Simulation summary

Task: estimate the rev-vdW-DF2 result for the reaction Ru(dmbd)(CO)3* → Ru(CO)3* + dmbd* on Ru(10-15) precovered with 1.2 dmbd per nm² (1.69 nm² cell, dmbd: 2,3-dimethylbutadiene).
Answer: length of the breaking Ru-C bond in the transition state 3.16 angstrom, modulus of the imaginary harmonic frequency of the transition structure on a rigid slab 70 1/cm, net adsorbate charge at the transition state from Bader analysis -1.67 e and ZPE(TS) − ZPE(reactant state) -0.03 eV